Computed values

According to r2SCAN, a complex of a Se substitutional and a N interstitial in Si (charge +1, Cs symmetry, local vibrational mode: the 3rd highest of 3, mostly of atoms other than the defect's N) has a harm. freq. of 601 cm⁻¹, a harmonic vibrational frequency (64-site supercell, single k-point) of 601 cm⁻¹, a ν̃_harm (¹⁴N → ¹⁵N at the defect's N) of 599 cm⁻¹ and a harmonic LVM frequency ω with one ³⁰Si instead of ²⁸Si at a distance of 1.76 Å from the defect N atom of 591 cm⁻¹.